First-principles data

Compound & Symmetry & Method & Relative energy E_rel (reference: I222 structure) [meV per atom] \\
\hline
GaInTe2 & I4/mcm & PET-MAD-S 1.6 (machine-learned potential) & -48.69 \\